DFT results

compound; space group; functional; remark; enthalpy of formation [eV/atom]
C₁₈H₁₄O₂S₂; P1̄; r2SCAN+rVV10; -; -0.07
hafnium molybdate; P3̄m1; rev-vdW-DF2; -; -2.56
AgMnZnAsTe₄; I4̄; PBEsol; -; 0.01
Ta₃HgN; Cmcm; MACE-MPA-0 (machine-learned potential); -; -0.33
MgHg₄S₃Se₂; R3m; r2SCAN; -; -0.51
SnMo2S3Se3; P3m1; SCAN; doubtful: it includes the strain energy of another functional's geometry; -0.47
Mn₄CuGaC₂; P6̄m2; MACE-MPA-0 (machine-learned potential); -; -0.10
Mn₂Zn₂N; P4/mmm; LDA; -; 0.23
Cu₅Hg₂Al; I4/mmm; r2SCAN; -; 0.03
ZnY₂Cu₂; P4/mbm; r2SCAN+D3(BJ); -; -0.26
MnCo₂In; Fm3̄m; r2SCAN; -; 0.01
Sr₂Au₂Bi; Cmmm; RPA@r2SCAN; -; -0.83
LiSbF6; Fm-3m; PBEsol; -; -2.55
Fr₂NaLiSe₂; P4̄m2; HSE06; -; -1.18
Pb₂SnNb₃O₉; Cmmm; PBEsol; -; -2.08
Pd₈SbP₂; C2/m; optPBE-vdW; -; -0.40
HfSbS₄; C2/m; r2SCAN+D3(BJ); -; -1.06
CaAg2Ga3; P6/mmm; LDA; doubtful: it includes the strain energy of another functional's geometry; -0.31
Ba₂Zn₂Pb; C2/c; SOGGA; doubtful: it includes the strain energy of another functional's geometry; -0.27
Ag2CuAsSe4; Ama2; PBEsol; -; -0.01
Cd₂SiGeP₃As; P1; r2SCAN; -; -0.21
Mg₃Y₃PtCu₂; P6̄2m; HSE06; doubtful: it includes the strain energy of another functional's geometry; -0.48
Ba₂MgAs₂; Ibam; PBEsol; -; -1.03
GaSn; P6̄m2; HSE06; doubtful: it includes the strain energy of another functional's geometry; 0.15